DFT results

monoclinic Ag3In5Sn (Cm) by DFT-PBEsol -> DOS within ~0.4 eV of E_F 0.392 states/eV per atom
orthorhombic NbPtSi (001) (Pnma), 3.7 Å thick film by DFT (LDA) -> DOS within ~0.2 eV of E_F 0.763 states/eV per atom
rhombohedral CoCu3O8Pd4 (R-3m) by DFT (r2SCAN) -> DOS within ~0.4 eV of E_F 0.412 states/eV per atom, spin polarisation in the vicinity of the Fermi level -22.07 %, largest local spin magnetic moment μ_spin 0.803 μB
orthorhombic CuGe2La (001) (Cmcm), 8.4 Å thick film by hybrid DFT (HSE06) -> DOS within ~0.2 eV of E_F 0.323 states/eV per atom
orthorhombic AgAuSr (110) (Pnma), 6.0 Å thick film by hybrid DFT (HSE06) -> DOS within ~0.2 eV of E_F 0.245 states/eV per atom
antiperovskite Cr3NPt by DFT (r2SCAN) (remark: not the ground state; doubtful) -> DOS within ~0.4 eV of E_F 1.220 states/eV per atom
monoclinic S2Sb4SeTe3 (Cm) by GAM (remark: doubtful: it includes the strain energy of another functional's geometry) -> formation energy from the elements -0.01 eV per atom
trigonal AlC2TaTi2 (P-3m1), Si_C (next to 3 Ta and 3 Ti), substitution level 1/16 by SOGGA11 -> DOS within ~0.4 eV of E_F 0.361 states/eV per atom
orthorhombic Rh2W (010) (Pnma), 6.5 Å thick film by WC (remark: doubtful: it includes the strain energy of another functional's geometry) -> surface energy γ 3.03 J/m2
IrPtSn4 (P4/mmm) by hybrid DFT (HSE06) (remark: doubtful) -> DOS within ~0.4 eV of E_F 0.250 states/eV per atom
Pb5CdSe6 (C2/m), (010) surface, 6.4 Å film by DFT-PBEsol -> surface energy γ 0.56 J/m2
NaPdTl2F6 (I4/mmm), neutral F interstitial, 30-atom cell, from the pure elements by DFT (r2SCAN) -> formation energy E_f -1.23 eV
monoclinic AgAuSn2 (P2_1/m) by PET-MAD-S 1.6 (machine-learned potential) -> formation energy from the elements 0.02 eV per atom
orthorhombic GeInLa3 (110) (Fmmm), 11.6 Å thick film by DFT (r2SCAN) -> surface energy γ 1.06 J/m2
Ba3LaAg4 (P4/mmm), (110) surface, 13.9 Å film by DFT (r2SCAN) -> ⟨d_NN⟩ 3.300 Å, film thickness t from the outermost nuclear positions 11.87 Å, shortest interatomic distance d_min 3.061 Å
Ge3Si7C2 (Cm), neutral Si vacancy (site 4 of 7), 36-atom cell by r2SCAN+rVV10 -> DOS within ~0.4 eV of E_F 0.163 states/eV per atom